Calculated properties

Q: What does PBE give for ordered Mg$_{0.875}$Zn$_{0.125}$S [P3m1, no. 156]?
A: The energy of mixing from ZnS and MgS in the P63mc structure is 4.743 meV/atom.